Computed values

Task: estimate the r²SCAN with HSE06 band edges result for vanadium on the aluminum site in AlGa3P4 (No. 215) (atomically ordered alloy) (remark: this method missed its lab check on levels).
Answer: 0–0 transition energy for hole capture starting from charge state -1 1.84 eV, Franck–Condon shift for hole capture at charge -1 0.16 eV, average phonon energy ⟨ħω⟩ for hole trapping at a defect of charge -1 29 meV, S (Huang–Rhys, lower bound) for h⁺ capture at q = -1 5.6, classical NMP hole-capture barrier (initial charge state -1) 4.25 eV and emission FWHM at room temperature for hole capture in charge state -1 0.23 eV

Task: estimate the DD-RSH-CAM result for Sb on Zn's site in Zn4SeS3 (P-43m) (an ordered alloy).
Answer: 0–0 transition energy for hole capture starting from charge state 0 2.54 eV, Franck–Condon shift for hole capture at charge 0 0.61 eV, average phonon energy ⟨ħω⟩ for hole trapping at a defect of charge 0 22 meV, S (Huang–Rhys, lower bound) for h⁺ capture at q = 0 27.7, classical NMP hole-capture barrier (initial charge state 0) 1.53 eV and peak photon energy emitted if hole capture by the 0 charge state is radiative 1.93 eV

Q: What does DD-RSH-CAM give for silver on the indium site in AlInP2 (No. 115)?
A: The ZPL of the conduction-band-to-defect transition (initial charge state -1) is 1.29 eV, the relaxation energy for electron capture in charge state -1 is 0.17 eV, the average phonon energy ⟨ħω⟩ for electron trapping at a defect of charge -1 is 37 meV, the lower bound on the Huang–Rhys factor S for electron capture in charge state -1 is 4.7, the classical ΔE_b for nonradiative electron capture at charge -1 is 1.82 eV and the emission peak energy for radiative electron capture in charge state -1 is 1.12 eV.

Q: What does r²SCAN with HSE06 band edges give for palladium on the zinc site in ZnSe?
A: The 0–0 transition energy for hole capture starting from charge state -1 is 1.43 eV, the Franck–Condon shift for hole capture at charge -1 is 0.23 eV, the average phonon energy ⟨ħω⟩ for hole trapping at a defect of charge -1 is 20 meV, the S (Huang–Rhys, lower bound) for h⁺ capture at q = -1 is 11.3, the classical NMP hole-capture barrier (initial charge state -1) is 1.60 eV and the emission FWHM at room temperature for hole capture in charge state -1 is 0.26 eV.